{"compound": "Ge7Si3", "space_group": "R3m", "system": "neutral Ge vacancy (site 7 of 7), 30-atom cell, Si-rich", "method": "r²SCAN+rVV10", "remark": "doubtful: it includes the strain energy of another functional's geometry", "formation energy [eV]": 3.2}
{"compound": "alpha-Si₃N₄", "system": "neutral H interstitial (Hᵢ), Si-rich limit, 28-atom supercell", "method": "MACE-MPA-0+D3(BJ) (machine-learned potential)", "formation energy [eV]": 0.5}
{"compound": "GeBiSbTe₄", "system": "neutral Te vacancy (V_{Te}) (next to 3 Bi and 3 Ge) in a sheet, supercell size: 28 atoms, reference: pure elements", "method": "r2SCAN meta-GGA", "remark": "doubtful: it includes the strain energy of another functional's geometry", "formation energy [eV]": 1.4}
{"compound": "MgZn₃O₄", "space_group": "P3m1", "system": "neutral O vacancy (V_{O}) (site 3 of 4), supercell size: 32 atoms, reference: pure elements", "method": "MACE-MPA-0 (machine-learned potential)", "formation energy [eV]": 5.9}
{"compound": "TaNbN", "space_group": "P3m1", "system": "neutral H interstitial (Hᵢ), supercell size: 27 atoms, reference: pure elements", "method": "PET-OMat-S (machine-learned potential)", "formation energy [eV]": 0.1}
{"compound": "Al₄AsSb₃", "space_group": "Cm", "system": "neutral As vacancy (V_{As}), supercell size: 32 atoms, reference: pure elements", "method": "revTPSS", "remark": "doubtful: it includes the strain energy of another functional's geometry", "formation energy [eV]": 3.7}
{"compound": "Ge₃Si₇", "space_group": "Cm", "system": "neutral Ge antisite on the Si site (Ge_{Si}) (site 7 of 7), Si-rich limit, 30-atom supercell", "method": "DFT (PBE)", "formation energy [eV]": 0.0}
{"compound": "C14 HfAl₂", "space_group": "P6₃/mmc", "system": "neutral Hf vacancy (V_{Hf}), Hf-rich limit, 36-atom supercell", "method": "PET-OMat-S (machine-learned potential)", "formation energy [eV]": 2.7}